crystal & system & method & remark & result \\
\hline
loss of one H atom from adsorbed CCHCHC to the Rh(211) surface, leaving CCHCC* and H* & - & harmonic transition-state theory on RPBE//rev-vdW-DF2 & - & log10 k_fwd (s⁻¹) at 200 °C 1.5; log10 k_fwd (s⁻¹) at 300 °C 3.6; log10 k_fwd (s⁻¹) at 400 °C 5.2; log10 k_b (s⁻¹ per site, unit coverages) at 300 °C 7.7 \\
one added water molecule (whole or as two hydroxyls) in amorphous In-Ga oxide (In:Ga = 1:2) & at a site beside a void where it rests at charge 0 as two hydroxyls, with O bonded to Ga at 1.84 Å, Ga at 1.94 Å, and O bonded to Ga at 1.93 Å, Ga at 2.01 Å, Fermi level at the conduction band minimum, against water vapour & HSE06 (relaxed in HSE06) & a learned potential made the glass; not checked against measurements, and a related check on crystals missed; without dispersion; one site in one model & E_form, charge state 0 -1.09 eV \\
gaseous TiCpF2⁺ & singlet, cation of: (cyclopentadienyl)difluorotitanium & ωB97X-D3(BJ) & - & Ti Hirshfeld charge 0.84 e; Hirshfeld fragment charge of Cp 0.50 e; Hirshfeld partial charge on each fluorine atom -0.17 e \\
Si vacancy on Ni-terminated δ-Ni2Si(100) & ideal bulk truncation, energetically most favorable termination & RPBE & the same calculation in r2SCAN missed its lab check on pure metals' adatoms; its lowest form is Ni vacancy plus Ni on Si's site; a lower path may exist & migration energy barrier in the [010] direction 1.32 eV; diffusion activation energy Q = E_f + E_m along [010], stoichiometric crystal at 300 °C 2.68 eV; migration energy in the [010] direction referenced to the lowest metastable state on the path 1.25 eV; transition-state energy relative to the unreconstructed defect for migration along [010] 1.24 eV; migration barrier across [010] 2.24 eV; Q_⊥ (E_f + E_m) for diffusion perpendicular to [010], stoichiometric crystal at 300 °C 3.61 eV \\
H atom transfer from adsorbed CH3C(CH2)NCCH2 to the Si-terminated CoSi2(111) surface, leaving CH3C(CH)NCCH2* & - & RPBE//rev-vdW-DF2 & - & forward barrier E_a,fwd, referenced to the adsorbed reactant 0.84 eV; energy of the activated complex relative to the reactant in the gas phase -0.35 eV \\
a-InZnO (In:Zn = 5:1) & O atom (bonded to 3 In and 1 Zn; 3.64 Å from the defect) at an O vacancy (charge +2; the missing O was bonded to 4 In; nearest metals In at 2.1 Å, In at 2.2 Å, In at 2.3 Å, In at 2.3 Å and In at 3.4 Å) & LAK on r2SCAN geometries & such values missed their lab check; a learned potential made the glass; includes a lasting rearrangement of the glass & NQCC C_Q for ¹⁷O -2.24 MHz \\
Al(N(CH3)2)3 adsorbed on Al-terminated γ-TiAl(110) & - & rev-vdW-DF2 & this method missed its lab check on binding energies & Gibbs adsorption energy within the harmonic approximation at 200 °C and 10 Pa -1.14 eV; Gibbs adsorption energy within the harmonic approximation at 300 °C and 10 Pa -0.82 eV; Gibbs adsorption energy within the harmonic approximation at 400 °C and 10 Pa -0.51 eV \\
an isolated pair of neutral Ar and Mo atoms & lowest electronic state found, head-on collision, by centre-of-mass energy & scalar-relativistic r2SCAN & not checked against measurements & internuclear separation at closest approach for E = 1000 eV 0.557 Å; internuclear separation at closest approach for E = 3000 eV 0.3809 Å \\